Computed values

When (100) cleavage through a layer of substitutional S on Cu sites in cubic copper (Cu) in Fm-3m (3.92 S per nm² or 1 per 4 primitive cells of the plane, neutral cell, cut between atomic planes 1.79 Å apart) is calculated with r2SCAN+rVV10 on r2SCAN geometries (remark: not checked against measurements), the change in the rigid work of separation per S atom (from the pure crystal's) is -1.39 eV, the peak traction (in rigid separation, estimated at r2SCAN's peak opening) is 19.0 GPa and the relative change in the peak traction (from the pure crystal's, estimated at r2SCAN's peak opening) is -24.9 %.